First-principles data

Bi₅S₈ [F-43m], (100) facet
functional: r2SCAN+rVV10
surface energy: 0.25 J/m²